gaseous CoCp(CO)(NMe3), name: carbonyl(cyclopentadienyl)(trimethylamine)cobalt / r²SCAN-D4//ωB97X-D3(BJ) (remark: a ground state's spin is unsure) / singlet–triplet electronic energy gap (E_S − E_T) -0.15 eV